Simulation summary

formula  symmetry  method  result
Mg2CuAu8  Immm  DFT-r2SCAN  Cu NQCC (absolute value) 5.32 MHz; highest nuclear quadrupole resonance frequency of copper 2.66 MHz
Al$_4$Pt$_3$La$_2$Ge  P$\bar{4}$m2, tetragonal  DFT-r2SCAN  Ge NQCC (absolute value) 69.5 MHz; highest nuclear quadrupole resonance frequency of germanium 11.6 MHz
Ga$_3$InCu$_4$Ca$_2$  P$\bar{4}$m2, tetragonal  DFT-r2SCAN  In NQCC (absolute value) 132 MHz; highest nuclear quadrupole resonance frequency of indium 21.9 MHz
ordered Ba$_{0.5}$Ca$_{0.5}$Pd  R$\bar{3}$m, rhombohedral  DFT-r2SCAN  Ca NQCC (absolute value) 4.73 MHz; highest nuclear quadrupole resonance frequency of calcium 1.01 MHz; principal component of the electric field gradient at the palladium site -0.17 ×10²¹ V/m²; asymmetry parameter of the electric field gradient at Pd 0.00; Pd NQCC (absolute value) 2.70 MHz; highest nuclear quadrupole resonance frequency of palladium 0.809 MHz
BaNiZrS3  #63  DFT-r2SCAN  Ni NQCC (absolute value) 6.71 MHz; highest nuclear quadrupole resonance frequency of nickel 3.74 MHz; principal component of the electric field gradient at the zirconium site -4.11 ×10²¹ V/m²; asymmetry parameter of the electric field gradient at Zr 0.59; Zr NQCC (absolute value) 17.5 MHz; highest nuclear quadrupole resonance frequency of zirconium 4.94 MHz
Be$_2$SrN$_2$  I4/mcm, tetragonal  DFT-r2SCAN  Be NQCC (absolute value) 1.59 MHz; highest nuclear quadrupole resonance frequency of beryllium 0.796 MHz; principal component of the electric field gradient at the nitrogen site 3.11 ×10²¹ V/m²; asymmetry parameter of the electric field gradient at N 0.39; N NQCC (absolute value) 1.54 MHz; highest nuclear quadrupole resonance frequency of nitrogen 1.30 MHz
NbMgF$_6$  C2/m, monoclinic  DFT-r2SCAN  Nb NQCC (absolute value) 96.4 MHz; highest nuclear quadrupole resonance frequency of niobium 15.2 MHz
Al$_4$Ir$_3$MgLa$_2$  P$\bar{4}$m2, tetragonal  DFT-r2SCAN  Mg NQCC (absolute value) 2.11 MHz; highest nuclear quadrupole resonance frequency of magnesium 0.633 MHz
V2MoSn  P4/mmm  DFT-r2SCAN  Mo NQCC (absolute value) 5.59 MHz; highest nuclear quadrupole resonance frequency of molybdenum 1.68 MHz; principal component of the electric field gradient at the tin site -10.2 ×10²¹ V/m²; asymmetry parameter of the electric field gradient at Sn 0.00
SrGeRuO$_5$  C2/c, monoclinic  DFT-r2SCAN  Ge NQCC (absolute value) 7.40 MHz; highest nuclear quadrupole resonance frequency of germanium 1.23 MHz; principal component of the electric field gradient at the ruthenium site 5.27 ×10²¹ V/m²; asymmetry parameter of the electric field gradient at Ru 0.31; Ru NQCC (absolute value) 58.6 MHz; highest nuclear quadrupole resonance frequency of ruthenium 17.3 MHz
LaPdO3  R-3c  DFT-r2SCAN  O NQCC (absolute value) 8.28 MHz; highest nuclear quadrupole resonance frequency of oxygen 2.48 MHz
Ga$_2$Au$_7$Ba$_2$  C2/m, monoclinic  DFT-r2SCAN  Ga NQCC (absolute value) 25.1 MHz; highest nuclear quadrupole resonance frequency of gallium 13.9 MHz